DFT results

copper magnesium oxide (Cu4MgO3) (space group P2, #3) by r2SCAN → atomic volume 12.7 Å3/atom
ruthenium oxide (Ru2O5) (space group Pbcm, #57) by r2SCAN → K0 173 GPa